C4H5BrN2O (P-1), at a pressure of 2 GPa by r²SCAN+D3(BJ) -> longest H bond length in the first coordination shell 1.091 Å, relative change in volume ΔV/V0 -11.38 %
C8H10N14O4 (P-1), (001) biaxial strain, ε = +2% by HSE06+D3 -> longest H bond length in the first coordination shell 1.084 Å
C7H7N5O2S (P-1), at a pressure of 6 GPa by r²SCAN+D3(BJ) -> longest H bond length in the first coordination shell 1.081 Å, relative change in volume ΔV/V0 -19.28 %
C8H6N2O2Te4 (P-1), at 8 GPa by r²SCAN+D3(BJ) -> longest H bond length in the first coordination shell 1.090 Å, relative change in volume ΔV/V0 -24.03 %
C7H3ClN2O2 (P-1), (001) biaxial strain, ε = +1.5% by HSE06+D3 -> longest H bond length in the first coordination shell 1.083 Å, εzz (z normal to the (001) plane) -1.187 %
C3H7PO2 (P-1), at a pressure of 4 GPa by HSE06+D3 -> longest H bond length in the first coordination shell 1.406 Å, relative change in volume ΔV/V0 -22.30 %
C20H10N4O2 (P-1), at a pressure of 2 GPa by r²SCAN+D3(BJ) -> longest H bond length in the first coordination shell 1.084 Å, relative change in volume ΔV/V0 -8.807 %
C7H4Cl2O (P2_1), (001) biaxial strain, ε = -1.5% by HSE06+D3 -> longest H bond length in the first coordination shell 1.105 Å, εzz (z normal to the (001) plane) 1.963 %
C14H4Br10 (P-1) by HSE06+D3 -> longest H bond length in the first coordination shell 1.091 Å
C6H8N10O10 (P-1) by HSE06+D3 -> longest H bond length in the first coordination shell 1.028 Å
C3H5AuClN (P2_1/m), at a pressure of 0.5 GPa by r²SCAN+D3(BJ) -> longest H bond length in the first coordination shell 1.093 Å, relative change in volume ΔV/V0 -3.799 %
C4H12I4N2 (P-1), at 4 GPa by r²SCAN -> longest H bond length in the first coordination shell 1.090 Å, relative change in volume ΔV/V0 -18.96 %